Relaxed structures from a DFT study of these cases:
- an O vacancy with added H near the interface of orthorhombic Hf0.5Zr0.5O2(100) on amorphous Al2O3
- an O vacancy near the interface of orthorhombic Hf0.5Zr0.5O2(100) on amorphous Al2O3

They can include metastable forms and reference structures, such as a clean host or a free molecule. Learned potentials proposed many of the starting structures, and made any amorphous part.

A periodic cell (Al54HHf25O180Zr25, charge +3), relaxed in r2SCAN:
285
Lattice="11.3069 0 0 0.0483 11.343 0 0 0 24.4208" pbc="T T T"
O 6.218 1.573 0.117
O 7.105 3.961 0.097
O 3.629 8.185 0.102
O 7.49 8.72 0.114
O 4.498 10.755 0.093
O 1.399 3.417 0.165
O 4.688 4.472 0.227
O 8.623 6.136 0.151
O 8.935 2.176 0.445
O 10.071 10.107 0.36
O 11.13 6.462 0.511
O 1.819 11.001 0.518
Zr 6.423 11.069 0.938
Zr 4.138 6.382 1.04
Zr 1.904 1.656 1.14
Zr 8.867 4.276 1.137
Zr 11.084 8.344 1.207
Hf 1.071 5.071 1.404
Hf 9.859 0.63 1.532
Hf 5.538 3.029 1.459
Hf 7.532 7.226 1.489
Hf 3.239 9.729 1.451
O 3.782 1.806 1.815
O 8.166 10.947 1.972
O 10.646 4.024 2.064
O 1.531 8.595 2.055
O 5.914 6.186 2.232
O 9.43 7.929 2.409
O 0.394 1.141 2.494
O 2.782 5.64 2.521
O 5.07 10.209 2.477
O 7.3 3.409 2.587
O 6.055 1.207 2.722
O 3.846 7.995 2.723
O 1.623 3.39 2.78
O 8.357 5.676 2.783
O 10.57 10.271 2.828
O 0.356 6.388 3.105
O 7.08 8.542 3.11
O 2.625 10.936 3.121
O 9.368 1.757 3.212
O 4.863 3.937 3.221
Zr 4.327 0.642 3.708
Zr 8.79 9.672 3.681
Zr 11.124 2.899 3.768
Zr 6.576 5.127 3.846
Zr 2.089 7.426 3.766
Hf 7.533 1.849 4.075
Hf 3.054 4.086 4.099
Hf 9.858 6.379 4.053
Hf 5.303 8.653 4.064
Hf 0.782 10.906 4.07
O 3.15 2.02 4.634
O 0.906 8.865 4.633
O 7.683 11.111 4.634
O 9.972 4.344 4.666
O 5.418 6.612 4.706
O 0.12 1.28 5.134
O 2.387 5.821 5.128
O 9.182 8.101 5.088
O 4.659 10.389 5.126
O 6.902 3.54 5.218
O 5.78 1.305 5.408
O 1.273 3.553 5.399
O 8.061 5.843 5.38
O 3.517 8.127 5.364
O 10.312 10.386 5.4
O 8.813 2.034 5.837
O 11.092 6.574 5.81
O 6.582 8.851 5.821
O 2.05 11.082 5.835
O 4.308 4.279 5.861
Zr 1.926 1.79 6.379
Zr 8.709 4.091 6.398
Zr 4.2 6.361 6.382
Zr 10.967 8.643 6.352
Zr 6.48 10.896 6.369
Hf 9.955 0.626 6.693
Hf 0.92 5.145 6.692
Hf 7.726 7.422 6.694
Hf 3.235 9.698 6.698
Hf 5.472 2.88 6.76
O 3.757 1.706 7.312
O 10.543 3.983 7.311
O 6.054 6.265 7.271
O 1.501 8.588 7.271
O 8.278 10.848 7.319
O 2.684 5.659 7.717
O 0.416 1.116 7.751
O 7.245 3.405 7.822
O 9.482 7.963 7.77
O 5.014 10.203 7.815
O 1.581 3.376 8.041
O 8.416 5.675 7.997
O 3.871 7.952 7.973
O 10.624 10.202 7.989
O 6.092 1.173 8.141
O 0.321 6.288 8.447
O 9.362 1.753 8.511
O 4.872 4.018 8.497
O 7.132 8.533 8.489
O 2.65 10.81 8.493
Zr 2.05 7.419 8.942
Zr 4.32 0.574 9.035
Zr 11.065 2.873 9.032
Zr 6.593 5.166 9.012
Zr 8.839 9.729 9.021
Hf 3.041 4.07 9.3
Hf 9.823 6.422 9.326
Hf 5.329 8.615 9.348
Hf 0.766 10.864 9.261
Hf 7.58 1.857 9.459
O 5.358 6.594 9.838
O 0.858 8.837 9.904
O 3.273 2.036 9.957
O 10.07 4.389 10.034
O 7.677 11.148 10.001
O 2.366 5.773 10.238
O 0.159 1.225 10.344
O 6.922 3.585 10.444
O 9.188 8.138 10.439
O 8.051 5.846 10.566
O 3.434 8.096 10.58
O 4.681 10.353 10.6
O 10.241 10.47 10.613
O 1.322 3.502 10.705
O 5.825 1.31 11.008
O 6.611 8.865 11.113
O 2.011 10.954 11.092
O 8.912 2.049 11.175
O 4.304 4.346 11.176
O 11.057 6.667 11.152
Zr 1.902 1.62 11.492
Zr 4.091 6.373 11.579
Zr 10.966 8.781 11.606
Zr 8.685 4.136 11.677
Zr 6.588 10.793 11.717
Hf 0.824 5.169 11.77
Hf 7.816 7.355 11.971
Hf 3.197 9.581 11.959
Hf 5.323 2.951 12.1
Hf 10.082 0.675 12.183
O 5.906 6.63 12.402
O 3.517 1.981 12.7
O 10.61 4.164 12.687
O 1.47 8.537 12.735
O 2.371 5.941 12.753
O 8.384 10.8 12.835
O 0.492 1.664 12.96
O 7.118 3.211 12.988
O 8.32 5.653 13.144
O 9.579 8.06 13.143
O 11.063 10.354 13.088
O 3.942 7.928 13.317
O 5.451 11.038 13.608
O 7.21 8.384 13.721
O 2.755 10.592 13.671
O 9.551 1.996 13.87
Al 11.068 3.012 13.999
Al 5.631 7.576 13.992
Al 2.145 7.184 14.057
Al 8.666 9.456 14.099
Al 1.159 9.909 14.142
Al 3.019 2.73 14.233
O 4.474 3.713 14.192
O 1.53 3.67 14.306
Al 8.019 2.647 14.358
O 0.356 6.364 14.489
Al 10.18 7.293 14.739
Al 7.724 5.603 14.816
O 5.972 5.962 14.835
Al 3.856 11.195 14.904
Al 6.442 0.007 15.022
Al 4.481 5.101 15.244
O 1.644 8.476 15.227
O 2.795 1.366 15.303
O 7.149 1.555 15.324
O 2.856 5.919 15.313
O 10.1 8.982 15.377
O 7.819 10.304 15.423
O 8.134 4.015 15.458
Al 1.006 4.986 15.475
O 10.815 3.9 15.635
O 5.356 8.289 15.65
O 0.764 10.939 15.608
O 8.896 6.584 15.729
H 4.608 8.913 15.823
O 5.107 0.259 16.094
O 3.404 10 16.284
Al 1.648 0.785 16.539
Al 11.05 9.881 16.578
Al 9.408 3.877 16.735
Al 2.33 8.713 16.858
O 4.422 4.829 16.986
Al 7.348 1.858 17.071
Al 8.278 10.175 17.117
O 1.267 5.248 17.248
Al 6.167 8.02 17.236
O 9.095 2.203 17.281
Al 2.992 5.734 17.541
O 6.699 6.327 17.461
O 7.884 8.523 17.504
O 9.885 10.802 17.481
Al 4.393 10.975 17.584
O 0.488 1.423 17.7
O 6.461 3.131 17.697
Al 8.621 6.806 17.73
O 3.193 7.464 17.725
O 7.316 0.207 17.753
O 0.846 9.182 17.772
O 2.756 0.499 17.887
Al 5.956 4.74 17.907
O 9.09 5.03 18.014
O 5.343 9.405 17.957
O 10.402 7.17 18.215
Al 10.131 1.114 18.295
Al 0.272 5.875 18.604
O 5.073 0.289 19.08
Al 1.644 1.112 19.186
O 3.186 5.407 19.336
Al 0.11 8.365 19.281
Al 6.922 0.144 19.474
O 1.29 7.037 19.458
O 1.73 2.884 19.705
O 5.902 4.864 19.663
O 8.044 6.759 19.718
Al 5.073 9.242 19.683
O 10.263 2.184 19.76
O 10.924 4.795 19.825
Al 3.113 7.284 19.808
O 5.092 7.481 19.815
O 8.882 0.229 19.905
O 3.294 9.221 19.882
O 0.526 11.203 19.913
Al 9.104 5.131 20.01
O 9.866 8.898 20.121
O 8.15 3.717 20.334
Al 3.106 3.916 20.253
Al 6.356 6.398 20.326
O 6.874 1.641 20.373
O 4.482 2.839 20.366
Al 0.152 3.247 20.421
O 6.515 10.04 20.366
O 2.746 0.581 20.532
Al 4.431 1.093 20.494
Al 8.666 2.011 20.624
Al 6.315 3.36 20.568
Al 10.284 10.589 20.645
Al 2.091 10.262 20.754
O 0.856 8.973 20.956
Al 8.943 7.7 21.153
O 9.34 5.999 21.603
O 3.075 7.193 21.791
O 2.547 4.322 21.933
O 5.013 0.298 21.981
O 7.762 8.687 22.044
O 0.269 2.78 22.121
O 6.414 6.224 22.067
Al 6.344 10.32 22.116
O 6.282 3.482 22.346
O 8.795 2.059 22.388
O 0.491 6.388 22.429
Al 0.294 8.144 22.403
O 2.794 10.12 22.427
O 10.318 10.59 22.391
O 5.311 8.899 22.509
Al 2.147 5.928 22.634
Al 3.61 8.578 22.803
Al 1.839 3.008 22.926
O 9.893 8.014 22.909
Al 3.654 0.153 23.133
Al 6.589 7.767 23.09
Al 10.085 6.02 23.307
O 2.765 1.623 23.407
Al 10.227 2.487 23.401
Al 6.061 4.959 23.421
Al 8.852 9.592 23.401
O 7.465 10.895 23.372
Al 7.383 2.456 23.469
O 10.055 4.236 23.784
O 0.829 8.965 23.83
Al 0.256 10.704 23.812
O 11.153 1.122 24.242
O 5.925 6.678 24.325
O 2.416 5.845 24.366

A periodic cell (Al54HHf25O180Zr25, charge +3), relaxed in r2SCAN:
285
Lattice="11.3069 0 0 0.0483 11.343 0 0 0 24.4208" pbc="T T T"
O 6.201 1.563 0.115
O 7.09 3.948 0.097
O 8.603 6.122 0.146
O 3.619 8.175 0.107
O 7.479 8.704 0.105
O 4.479 10.751 0.089
O 1.38 3.395 0.18
O 4.675 4.462 0.226
O 8.921 2.163 0.449
O 10.059 10.084 0.367
O 11.11 6.442 0.516
O 1.792 10.979 0.53
Zr 6.412 11.06 0.925
Zr 4.129 6.372 1.04
Zr 1.898 1.632 1.144
Zr 8.854 4.266 1.138
Zr 11.079 8.322 1.209
Hf 1.061 5.06 1.413
Hf 3.23 9.723 1.449
Hf 9.851 0.617 1.532
Hf 5.529 3.023 1.459
Hf 7.524 7.22 1.483
O 3.774 1.804 1.818
O 8.154 10.938 1.966
O 10.633 4.018 2.064
O 1.526 8.587 2.056
O 5.907 6.181 2.225
O 9.421 7.924 2.409
O 0.386 1.138 2.498
O 2.777 5.637 2.529
O 5.064 10.208 2.474
O 7.294 3.409 2.585
O 6.051 1.207 2.721
O 3.842 7.995 2.727
O 1.614 3.389 2.788
O 8.351 5.674 2.782
O 10.562 10.271 2.837
O 0.351 6.393 3.103
O 7.074 8.539 3.105
O 2.621 10.94 3.12
O 9.364 1.754 3.208
O 4.859 3.937 3.22
Zr 4.325 0.646 3.706
Zr 8.781 9.671 3.676
Zr 11.116 2.899 3.768
Zr 6.569 5.13 3.842
Zr 2.088 7.429 3.765
Hf 9.852 6.386 4.049
Hf 7.53 1.855 4.069
Hf 3.05 4.092 4.097
Hf 5.3 8.663 4.062
Hf 0.779 10.91 4.073
O 3.154 2.027 4.637
O 0.916 8.871 4.636
O 7.688 11.118 4.626
O 9.969 4.353 4.66
O 5.414 6.619 4.696
O 0.126 1.288 5.135
O 2.389 5.832 5.131
O 9.187 8.111 5.089
O 4.663 10.398 5.126
O 6.906 3.549 5.212
O 5.786 1.313 5.404
O 1.274 3.566 5.4
O 8.061 5.854 5.379
O 3.521 8.141 5.372
O 10.331 10.391 5.412
O 8.821 2.046 5.829
O 11.098 6.586 5.806
O 6.586 8.859 5.816
O 2.056 11.092 5.845
O 4.312 4.295 5.853
Zr 1.93 1.803 6.38
Zr 8.714 4.105 6.391
Zr 4.21 6.376 6.377
Zr 10.984 8.649 6.354
Zr 6.496 10.904 6.363
Hf 9.965 0.639 6.69
Hf 5.473 2.895 6.746
Hf 0.933 5.165 6.686
Hf 7.744 7.44 6.691
Hf 3.244 9.713 6.703
O 3.764 1.717 7.311
O 10.553 4.012 7.296
O 6.061 6.292 7.26
O 1.511 8.611 7.285
O 8.303 10.84 7.296
O 0.428 1.127 7.75
O 2.696 5.681 7.714
O 7.244 3.433 7.807
O 9.499 7.975 7.767
O 5.026 10.224 7.814
O 1.587 3.398 8.035
O 8.423 5.702 8
O 3.885 7.976 7.983
O 10.641 10.218 8.011
O 6.112 1.189 8.122
O 9.373 1.796 8.482
O 4.874 4.047 8.48
O 0.336 6.309 8.457
O 7.149 8.554 8.491
O 2.67 10.822 8.534
Zr 4.348 0.6 9.032
Zr 11.063 2.915 9.012
Zr 6.59 5.205 9.001
Zr 2.077 7.429 8.956
Zr 8.859 9.728 9.02
Hf 3.047 4.107 9.29
Hf 9.843 6.43 9.335
Hf 5.339 8.64 9.349
Hf 0.784 10.862 9.269
Hf 7.587 1.91 9.419
O 5.348 6.623 9.825
O 3.285 2.063 9.948
O 0.89 8.833 9.921
O 7.78 11.205 9.936
O 10.016 4.409 9.992
O 2.383 5.8 10.235
O 0.173 1.244 10.315
O 6.912 3.628 10.416
O 9.244 8.154 10.453
O 8.033 5.92 10.572
O 3.456 8.166 10.62
O 4.735 10.382 10.582
O 1.303 3.54 10.694
O 10.344 10.459 10.664
O 5.843 1.339 10.979
O 8.915 2.103 11.136
O 6.685 8.885 11.115
O 4.287 4.36 11.164
O 11.07 6.656 11.23
O 2.026 10.966 11.208
Zr 1.919 1.662 11.464
Zr 4.083 6.404 11.567
Zr 11.044 8.746 11.62
Zr 8.635 4.193 11.657
Zr 6.672 10.832 11.659
Hf 0.833 5.117 11.892
Hf 7.85 7.4 11.992
Hf 3.302 9.659 12.025
Hf 10.104 0.769 12.059
Hf 5.287 2.966 12.1
O 5.903 6.656 12.396
O 10.479 4.15 12.643
O 3.49 1.96 12.71
O 2.365 6.085 12.701
O 8.511 10.893 12.729
O 1.481 8.661 12.816
O 0.492 1.678 12.916
O 7.103 3.224 12.965
O 8.308 5.704 13.143
O 9.576 8.196 13.204
O 3.917 7.922 13.322
O 11.002 10.412 13.293
O 5.716 10.723 13.46
O 1.423 3.936 13.836
O 7.148 8.182 13.841
O 9.548 1.965 13.858
Al 11.046 3.018 13.939
O 3.01 10.44 13.912
Al 5.53 7.48 14.017
Al 9.396 9.907 14.027
Al 2.899 2.874 14.13
O 4.429 3.766 14.075
Al 2.141 7.207 14.076
Al 8.013 2.632 14.323
Al 1.282 9.941 14.262
O 0.338 6.424 14.485
H 7.403 8.825 14.524
Al 7.709 5.623 14.812
Al 10.167 7.358 14.78
O 5.922 5.922 14.873
Al 6.544 11.29 14.909
Al 4.202 9.957 15.178
O 8.022 10.294 15.234
O 7.096 1.533 15.271
Al 4.437 5.038 15.258
O 2.814 5.84 15.259
O 1.769 8.455 15.314
O 8.171 4.016 15.401
Al 1.03 4.994 15.401
O 10.312 9.027 15.449
O 2.303 2.165 15.522
O 5.249 8.471 15.508
O 10.878 3.869 15.583
O 8.886 6.604 15.726
O 0.878 11.004 15.674
O 5.168 11.25 15.963
Al 1.67 0.99 16.556
Al 9.437 3.868 16.687
O 3.25 9.956 16.657
Al 11.181 9.971 16.685
Al 7.358 1.847 17.024
O 4.388 4.77 16.994
Al 2.309 8.582 17.029
Al 8.324 10.158 17.01
Al 6.077 8.071 17.092
O 9.104 2.195 17.24
O 1.239 5.231 17.222
O 6.629 6.367 17.423
O 7.842 8.529 17.361
O 9.89 10.806 17.474
O 6.477 3.143 17.606
Al 2.964 5.606 17.631
Al 4.36 11.023 17.595
O 7.334 0.175 17.666
Al 8.566 6.813 17.709
O 0.452 1.353 17.794
O 3.217 7.325 17.798
O 2.834 0.732 17.867
Al 5.951 4.74 17.874
O 0.834 9.134 17.879
O 9.052 5.017 17.965
O 5.355 9.384 17.989
O 10.359 7.141 18.238
Al 10.089 1.106 18.32
Al 0.236 5.841 18.58
O 5.12 0.346 19.018
Al 1.658 1.096 19.201
Al 0.076 8.301 19.331
Al 6.926 0.109 19.413
O 3.161 5.328 19.402
O 1.266 6.972 19.466
O 5.907 4.83 19.631
O 8.014 6.752 19.689
Al 5.062 9.159 19.683
O 10.226 2.168 19.783
O 1.709 2.846 19.769
O 10.89 4.756 19.794
Al 3.1 7.22 19.843
O 8.879 0.204 19.869
O 5.045 7.418 19.887
O 3.276 9.17 19.889
Al 9.083 5.116 19.979
O 0.55 11.177 19.985
O 9.842 8.884 20.129
O 6.876 1.616 20.336
O 8.134 3.706 20.335
Al 3.089 3.85 20.314
Al 6.341 6.359 20.32
O 6.479 10.033 20.348
O 4.485 2.811 20.394
Al 0.12 3.224 20.434
O 2.785 0.52 20.505
Al 4.458 1.062 20.467
Al 8.641 1.996 20.629
Al 6.306 3.337 20.563
Al 10.278 10.572 20.65
Al 2.076 10.223 20.754
O 0.841 8.915 20.97
Al 8.916 7.685 21.143
O 9.326 5.988 21.576
O 3.048 7.16 21.817
O 5.016 0.284 21.974
O 2.537 4.287 21.979
O 7.743 8.681 22.034
O 0.236 2.766 22.136
O 6.424 6.198 22.064
Al 6.338 10.3 22.1
O 6.274 3.464 22.342
O 8.769 2.032 22.391
O 0.468 6.347 22.442
Al 0.276 8.105 22.417
O 2.777 10.097 22.431
O 10.289 10.567 22.397
O 5.296 8.884 22.507
Al 2.125 5.895 22.656
Al 3.596 8.557 22.804
Al 1.804 2.976 22.943
O 9.871 7.987 22.909
Al 3.647 0.137 23.109
Al 6.575 7.751 23.081
Al 10.058 5.998 23.296
O 2.736 1.591 23.407
Al 10.199 2.467 23.405
Al 6.051 4.945 23.418
Al 8.841 9.577 23.399
O 7.448 10.878 23.369
Al 7.364 2.443 23.469
O 10.022 4.218 23.777
O 0.812 8.941 23.833
Al 0.238 10.682 23.814
O 11.132 1.101 24.241
O 5.907 6.665 24.315
O 2.398 5.834 24.386

A periodic cell (Al54HHf25O180Zr25, charge +3), relaxed in r2SCAN:
285
Lattice="11.3069 0 0 0.0483 11.343 0 0 0 24.4208" pbc="T T T"
O 6.207 1.569 0.117
O 7.099 3.954 0.096
O 8.617 6.125 0.149
O 3.615 8.179 0.104
O 7.489 8.711 0.11
O 4.484 10.757 0.092
O 1.388 3.403 0.181
O 4.684 4.467 0.231
O 8.929 2.165 0.448
O 10.061 10.099 0.354
O 11.122 6.452 0.519
O 1.804 10.985 0.524
Zr 6.417 11.063 0.93
Zr 4.133 6.376 1.041
Zr 1.902 1.639 1.144
Zr 8.864 4.265 1.136
Zr 11.083 8.339 1.201
Hf 1.066 5.064 1.414
Hf 9.855 0.621 1.532
Hf 5.535 3.025 1.463
Hf 7.531 7.217 1.485
Hf 3.234 9.722 1.45
O 3.779 1.803 1.823
O 8.161 10.938 1.97
O 10.641 4.015 2.07
O 1.528 8.582 2.056
O 5.915 6.174 2.232
O 9.432 7.921 2.409
O 0.392 1.133 2.499
O 2.786 5.63 2.529
O 5.069 10.202 2.476
O 7.3 3.403 2.59
O 6.056 1.202 2.725
O 3.848 7.988 2.724
O 1.621 3.383 2.797
O 8.36 5.669 2.782
O 10.572 10.263 2.828
O 0.362 6.374 3.113
O 7.081 8.534 3.108
O 2.626 10.932 3.123
O 9.369 1.748 3.216
O 4.866 3.928 3.231
Zr 4.331 0.636 3.709
Zr 8.79 9.664 3.677
Zr 11.125 2.888 3.773
Zr 6.58 5.12 3.847
Zr 2.095 7.417 3.767
Hf 7.535 1.844 4.076
Hf 3.058 4.077 4.108
Hf 9.861 6.372 4.052
Hf 5.306 8.649 4.065
Hf 0.783 10.899 4.073
O 0.918 8.859 4.636
O 7.689 11.107 4.632
O 3.16 2.011 4.652
O 9.98 4.338 4.671
O 5.422 6.606 4.707
O 0.131 1.274 5.142
O 2.395 5.815 5.137
O 9.193 8.096 5.088
O 4.667 10.384 5.132
O 6.912 3.536 5.226
O 5.782 1.302 5.412
O 1.285 3.544 5.42
O 8.069 5.836 5.376
O 3.523 8.124 5.366
O 10.325 10.378 5.403
O 8.823 2.027 5.841
O 11.103 6.565 5.815
O 6.59 8.845 5.816
O 2.06 11.076 5.845
O 4.316 4.273 5.87
Zr 1.938 1.781 6.393
Zr 8.725 4.088 6.396
Zr 4.207 6.356 6.383
Zr 10.986 8.635 6.354
Zr 6.495 10.891 6.368
Hf 9.97 0.619 6.694
Hf 0.931 5.141 6.702
Hf 7.744 7.42 6.687
Hf 3.247 9.693 6.706
Hf 5.481 2.877 6.766
O 10.559 3.973 7.316
O 6.066 6.258 7.269
O 1.516 8.585 7.284
O 8.301 10.831 7.309
O 3.762 1.717 7.353
O 2.698 5.648 7.728
O 0.431 1.107 7.763
O 7.26 3.402 7.832
O 9.502 7.955 7.767
O 5.03 10.199 7.826
O 8.437 5.674 7.989
O 3.886 7.942 7.97
O 10.649 10.192 7.993
O 6.117 1.16 8.12
O 1.591 3.366 8.081
O 9.385 1.745 8.509
O 4.883 4.012 8.514
O 0.337 6.284 8.454
O 7.151 8.521 8.47
O 2.674 10.815 8.51
Zr 4.354 0.574 9.05
Zr 11.068 2.871 9.042
Zr 6.609 5.173 9.002
Zr 2.07 7.402 8.954
Zr 8.866 9.71 9.011
Hf 3.055 4.066 9.328
Hf 9.843 6.412 9.333
Hf 5.348 8.606 9.339
Hf 0.789 10.855 9.269
Hf 7.595 1.866 9.442
O 5.37 6.579 9.842
O 0.895 8.834 9.925
O 3.329 2.038 10.049
O 10.056 4.379 10.019
O 7.726 11.159 9.97
O 2.377 5.761 10.257
O 0.202 1.227 10.366
O 9.228 8.13 10.437
O 6.902 3.585 10.456
O 8.054 5.851 10.554
O 3.459 8.085 10.571
O 4.706 10.339 10.61
O 10.276 10.467 10.613
O 1.345 3.498 10.764
O 5.846 1.295 10.912
O 6.664 8.87 11.048
O 2.038 10.963 11.109
O 8.924 2.053 11.164
O 4.293 4.32 11.226
O 11.089 6.651 11.177
Zr 1.913 1.607 11.516
Zr 4.128 6.373 11.6
Zr 10.991 8.782 11.621
Zr 8.681 4.146 11.67
Zr 6.653 10.788 11.668
Hf 0.852 5.163 11.844
Hf 5.373 2.911 12.047
Hf 7.827 7.368 11.97
Hf 3.216 9.55 11.956
Hf 10.1 0.673 12.181
O 5.922 6.686 12.415
O 10.553 4.168 12.669
O 2.403 6.008 12.752
O 1.502 8.571 12.759
O 8.449 10.815 12.791
O 3.589 1.835 12.892
O 0.51 1.687 12.985
O 7.114 3.191 12.982
O 8.306 5.666 13.13
O 9.586 8.082 13.142
O 11.119 10.374 13.094
O 3.956 7.964 13.286
O 5.569 11.315 13.468
O 7.208 8.493 13.644
O 2.84 10.625 13.694
O 9.541 1.981 13.873
Al 11.03 3.034 13.975
Al 5.644 7.672 14.04
O 1.461 3.845 14.107
O 4.44 3.84 14.135
Al 2.17 7.23 14.061
Al 8.681 9.499 14.079
Al 2.955 2.951 14.189
Al 1.231 9.944 14.165
Al 3.895 0.449 14.385
Al 8.002 2.618 14.363
O 0.34 6.406 14.466
Al 10.171 7.334 14.741
Al 7.726 5.607 14.807
O 5.991 6.002 14.832
Al 6.446 11.34 15.033
Al 4.488 5.185 15.249
O 2.7 1.604 15.268
O 7.093 1.565 15.346
O 2.83 5.938 15.309
O 1.648 8.487 15.253
O 8.154 4.012 15.427
O 10.096 9.022 15.372
O 7.822 10.347 15.393
Al 0.987 5.047 15.452
O 10.845 3.893 15.622
O 5.357 8.414 15.597
O 0.811 10.96 15.616
O 8.899 6.59 15.71
O 4.908 0.254 15.894
H 4.155 9.267 16.035
Al 1.653 0.864 16.496
O 3.414 9.806 16.504
Al 11.063 9.914 16.569
Al 9.415 3.889 16.717
Al 2.257 8.593 16.942
O 4.418 4.834 16.978
Al 7.356 1.887 17.077
Al 6.174 8.083 17.097
Al 8.287 10.192 17.088
O 1.247 5.236 17.243
O 9.102 2.217 17.264
O 6.686 6.37 17.451
O 7.915 8.537 17.455
O 9.886 10.837 17.456
Al 4.373 10.989 17.516
Al 2.978 5.661 17.598
O 7.292 0.218 17.707
O 0.485 1.454 17.682
O 6.47 3.167 17.68
Al 8.589 6.817 17.734
O 2.75 0.526 17.82
O 3.152 7.378 17.799
O 0.786 9.149 17.787
Al 5.963 4.775 17.897
O 9.062 5.028 17.999
O 5.428 9.443 17.96
O 10.377 7.141 18.233
Al 10.137 1.128 18.277
Al 0.249 5.851 18.615
O 5.061 0.351 18.997
Al 1.643 1.096 19.152
Al 0.071 8.337 19.295
Al 6.883 0.133 19.434
O 3.153 5.357 19.374
O 1.253 7.009 19.488
Al 5.056 9.2 19.643
O 1.712 2.855 19.719
O 5.893 4.862 19.655
O 8.023 6.756 19.718
O 10.239 2.156 19.763
O 10.897 4.76 19.818
Al 3.091 7.258 19.818
O 8.843 0.207 19.895
O 5.048 7.457 19.852
O 3.275 9.203 19.86
O 0.51 11.198 19.886
Al 9.082 5.119 20.003
O 9.84 8.891 20.121
O 8.135 3.7 20.328
Al 3.081 3.877 20.289
Al 6.335 6.395 20.326
O 6.847 1.63 20.353
O 4.47 2.829 20.381
Al 0.129 3.216 20.424
O 6.452 10.054 20.358
O 2.749 0.552 20.484
Al 4.432 1.079 20.459
Al 8.637 1.986 20.617
Al 6.298 3.354 20.559
Al 10.264 10.587 20.631
Al 2.083 10.246 20.733
O 0.834 8.97 20.951
Al 8.92 7.691 21.151
O 9.327 5.989 21.596
O 3.047 7.185 21.803
O 4.995 0.302 21.969
O 2.523 4.303 21.957
O 7.741 8.691 22.033
O 0.246 2.76 22.126
O 6.408 6.221 22.07
Al 6.319 10.317 22.106
O 6.271 3.48 22.341
O 8.772 2.045 22.385
O 0.473 6.376 22.437
Al 0.278 8.134 22.397
O 2.779 10.116 22.415
O 10.304 10.59 22.38
O 5.295 8.898 22.526
Al 2.128 5.916 22.646
Al 3.593 8.572 22.802
Al 1.81 2.991 22.94
O 9.875 8.008 22.901
Al 3.643 0.146 23.121
Al 6.575 7.767 23.089
Al 10.072 6.008 23.302
O 2.741 1.607 23.408
Al 10.204 2.47 23.4
Al 6.056 4.956 23.421
Al 8.839 9.589 23.391
O 7.443 10.887 23.369
Al 7.362 2.452 23.461
O 10.043 4.223 23.781
O 0.817 8.956 23.822
Al 0.243 10.697 23.803
O 11.142 1.111 24.242
O 5.918 6.675 24.328
O 2.405 5.836 24.378
